Calculated properties

compound, space group, system, functional, result
MnAl3 (110), No. 139, -, r2SCAN meta-GGA, E_vac − EF 4.35 eV
Cu2ZnSiTeS3, Pmn21, (110) surface, r2SCAN meta-GGA, surface energy σ 0.24 J/m^2